Simulation summary

| Formula | Space group | Method | Absorption of a small sphere in water (400 to 700 nm) [μm²/μm³] | Absorption of a small sphere in water (700 to 1350 nm) [μm²/μm³] |
|---|---|---|---|---|
| SnNi2Mg2 | #15 | r²SCAN | 16 | 4.8 |
| InAu2Yb | #225 | r²SCAN | 27 | 1.8 |
| Ca3Y3Ni4 | Amm2 | r²SCAN | 19 | 5.3 |
| IrMg3Sc3Ge2 | #189 | r²SCAN | 14 | 5.6 |
| Sn2PbLi8 | #166 | r²SCAN | 14 | 13 |
| BaNi2In | P63/mmc | r²SCAN | 26 | 7.6 |
| TiErGe | #129 | r²SCAN | 14 | 5.5 |
| InRhEr | #189 | r²SCAN | 17 | 6.1 |
| WCrB2 | Amm2 | r²SCAN | 14 | 4.9 |
| BiAg2Y5 | #140 | r²SCAN | 23 | 7.0 |
| Ta3MnBa4O12 | #229 | r2SCAN+U | 1.4 | 2.7 |
| ZnMo | #139 | r²SCAN | 11 | 4.2 |
| Ga5Au2Sr | #71 | r²SCAN | 12 | 3.5 |
| RhCuAuIn | Pmmm | r²SCAN | 16 | 5.7 |
| AlZn2Sr2 | #71 | r²SCAN | 22 | 5.2 |
| Pd3Te4 | C2/m | r²SCAN | 25 | 3.4 |